Computed values

With VASP (tuned hybrid, single points), we obtain for a hole in corundum In2O3 at strains of −2% and +1.3% a polaron stabilization energy of 0.328 eV, a barrier for a single hop of 0.244 eV and an optical detrapping energy of 1.57 eV.